Formula; Symmetry; System; Method; Remark; γ_surf [J m-2]
AgP3O8; C2/m; (110) surface, 12.3 Å film; mBEEF; doubtful: it includes the strain energy of another functional's geometry; 1.35